When the aqueous cleavage of the Si-Si bond of SiH(OSiH3)(SiH3)-SiH3 (a cluster model of silicon's native oxide) by water (helped by NH3) (3 extra explicit H2O, [etchant] = 1 M, associative alternative to the lowest pathway found) is calculated with r2SCAN-D4/SMD//B3LYP-D4 (remark: this method missed its lab check), the ΔG‡(25 °C, largest rise from reactants or any earlier minimum) is 60.4 kJ mol⁻¹.
We ran PBE0-D3(BJ)/SMD//B3LYP-D4 on the aqueous Zn(OH)(H2O)2-SH + HF reaction (Zn–S cleavage, ZnS cluster model) (microsolvated by 3 extra waters, 1 mol/L etchant, metal binds the entering ligand first) (remark: this method missed its lab check; the metal has fewer neighbors than in many solids, so may react far more easily than its film; the metal may hold too few waters; ωB97M-V's barriers on metals are below measured ones) and found that its ΔG‡(25 °C, largest rise from reactants or any earlier minimum) is 72.8 kJ mol⁻¹ and its log10 of the pseudo-first-order Eyring rate constant per bond in s⁻¹ at 25 °C and 1 mol/L etchant is 0.0.